compound & case & method & remark & intrinsic coercive field from max. dE/dP along the path, forward switching [MV/cm] & homogeneous-switching coercive field from the path's steepest slope, backward [MV/cm] \\
\hline
HfO$_2$:Sr (Pca2₁, 6.25% cation-site substitution, 3.12% of O sites vacant for charge balance) & (111) film at +2% biaxial strain, one quasi-random Hf30Sr2O62 cell, uniform polarization reversal with oxygen crossing the cation planes, through Pbcm & DFT-r2SCAN & the same calculation in r2SCAN+rVV10 missed its lab check; the polar phase is strongly distorted; real films switch at far lower fields & 19.0 & 18.8 \\
HfO$_2$:Gd (Pca2₁, 6.25% cation-site substitution, 1.56% of O sites vacant for charge balance) & (111) film at +1% biaxial strain, one quasi-random Hf30Gd2O63 cell, uniform polarization reversal with oxygen crossing the cation planes, through Pbcm & DFT-PBEsol & the same calculation in r2SCAN+rVV10 missed its lab check; real films switch at far lower fields & 19.5 & 18.9 \\
wurtzite AlN with 4.17% Be and 4.17% Zr on the cation sublattice & stress-free, one quasi-random Al44Be2Zr2N48 cell, uniform polarization reversal through the layered hexagonal structure & DFT-PBEsol & the same calculation in r2SCAN+rVV10 missed its lab check; real films switch at far lower fields & 23.2 & 23.4 \\
Mg,Ta-codoped polar orthorhombic ZrO$_2$ (Pca2₁) with 6.25% Mg and 12.5% Ta on the cation sites & stress-free, one quasi-random Zr26Ta4Mg2O64 cell, uniform polarization reversal through the tetragonal structure & DFT-PBEsol & the same calculation in r2SCAN+rVV10 missed its lab check; real films switch at far lower fields & 8.7 & 10.4 \\
HfO$_2$:Y (Pca2₁, 6.25% cation-site substitution, 1.56% of O sites vacant for charge balance) & (001) film at -1% biaxial strain, one quasi-random Hf30Y2O63 cell, uniform polarization reversal with the polar and spacer layers swapping roles & r2SCAN+rVV10 & this method missed its lab check; real films switch at far lower fields & 14.8 & 11.3 \\
polar orthorhombic (Pca21) Hf0.5Zr0.5O2 with Ca on 6.25% of the cation sites and compensating vacancies on 3.12% of the O sites & (001) film at +2% biaxial strain, one quasi-random Hf15Zr15Ca2O62 cell, uniform polarization reversal with oxygen crossing the cation planes, through Pbcm & DFT (LDA) & the same calculation in r2SCAN+rVV10 missed its lab check; real films switch at far lower fields & 17.3 & 17.3 \\
Hf$_{0.5}$Zr$_{0.5}$O$_2$ (polar orthorhombic, No. 29) doped with Y on 12.5% of cation sites and F on 6.25% of anion sites & stress-free, one quasi-random Hf14Zr14Y4O60F4 cell, uniform polarization reversal with the polar and spacer layers swapping roles & DFT (LDA) & the same calculation in r2SCAN+rVV10 missed its lab check; real films switch at far lower fields & 10.8 & 4.2 \\
Ti-alloyed polar Pca2₁ Hf$_{0.5}$Zr$_{0.5}$O$_2$ with Ti on 12.5% of cation sites & (001) film at 0% biaxial strain, one quasi-random Hf14Zr14Ti4O64 cell, uniform polarization reversal through the tetragonal structure & DFT (LDA) & the same calculation in r2SCAN+rVV10 missed its lab check; the tetragonal structure is distorted; real films switch at far lower fields & 11.6 & 14.1 \\